DFT results

sarcopside-type Ni3O8P2 [#14], (100) surface plane
functional: r2SCAN+U
surface energy: 0.6 J/m²

K2SeO4 [Pnma], (210) surface
functional: r2SCAN meta-GGA
surface energy: 0.3 J/m²

MnC4N4H20Te2 [#15]
functional: HSE06 hybrid DFT
calculated least direct gap: 2.39 eV

Al10CeFe2 [#63]
functional: r2SCAN+DMFT at 600 K with a fixed double counting and no 4f levels on trivalent Ce
magnetic ions' share of the states at the poorer edge of the gap by DMFT, taken as 0 if there is no gap or a wide band sets it: 0.00 %

BeLiP [#129]
functional: AFQMC on cohesion (with the RPA's size correction)
cohesive energy by AFQMC: 3.57 eV per atom
share of the cohesive energy that comes from correlation: 37 %

AsCaLiO4 [#62]
functional: r2SCAN meta-GGA
volume: 13 Å³ per atom

Mg3P2 [P-3m1], (10-12) surface
functional: r2SCAN meta-GGA
surface energy: 0.7 J/m²

CoSiZr [#62]
functional: PBEsol+DMFT at 600 K with a fixed double counting, paramagnetic
paramagnet's gap by DMFT: 0.0 eV
mass enhancement by DMFT: 1.25
electronic heat capacity coefficient γ by DMFT, per formula unit: 6.9 mJ/(mol K²)
largest instantaneous local moment along one axis by DMFT: 1.42 μB
paramagnet's largest lasting local moment along one axis by DMFT: 0.20 μB

MAX-phase CGaNb2
functional: the RPA on formation and cohesion (on r2SCAN's orbitals)
cohesive energy by the RPA: 6.56 eV per atom
formation energy by the RPA: -0.626 eV per atom

Cu2O3Sr [#65]
functional: r2SCAN meta-GGA
calculated band gap: 1.0 eV

CuO4Ru [#30], (010) surface plane
functional: r2SCAN meta-GGA
work function: 6.3 eV

HfN4Sc4 [#166], (10-17) surface plane
functional: r2SCAN meta-GGA
work function: 2.6 eV